Calculated properties

Sc4MgAu5 (P4/mmm, No. 123); r2SCAN meta-GGA; absorption of a small sphere in water (400 to 700 nm): 28 μm²/μm³; absorption of a small sphere in water (700 to 1350 nm): 6.6 μm²/μm³
HfPd8 (I4/mmm); r2SCAN meta-GGA; absorption of a small sphere in water (400 to 700 nm): 15 μm²/μm³; absorption of a small sphere in water (700 to 1350 nm): 4.8 μm²/μm³
Ca3Zn2P4 (C2/m, No. 12); r2SCAN meta-GGA; absorption of a small sphere in water (400 to 700 nm): 3.7 μm²/μm³; absorption of a small sphere in water (700 to 1350 nm): 0.70 μm²/μm³
Ag5ZnGa4 (C2/m, No. 12); r2SCAN meta-GGA; absorption of a small sphere in water (400 to 700 nm): 9.7 μm²/μm³; absorption of a small sphere in water (700 to 1350 nm): 2.7 μm²/μm³